DFT results

DFT (r2SCAN) run on orthorhombic Na7(HPO4)2(PO4) [#31] finished: maximum longitudinal piezoelectric constant e33 = 1.09 C m⁻², maximum longitudinal piezoelectric strain coefficient = 21.2 pC/N, largest g33 over all crystal orientations = 295.4 mV m/N, maximum shear-mode piezoelectric charge coefficient = 27.0 pC/N, dh = 6.5 pC/N, maximum electromechanical coupling coefficient k_t² = 26.7 %